Simulation summary

Within LAK, NbWO<sub>4</sub> (Cmmm) (remark: doubtful: it includes the strain energy of another functional's geometry) is found to have a ΔH<sub>f</sub> of -2.42 eV/atom.
Sr4VOsO8 (Cmmm) was studied in PBE+U, where its ΔH<sub>f</sub> equals -2.72 eV/atom.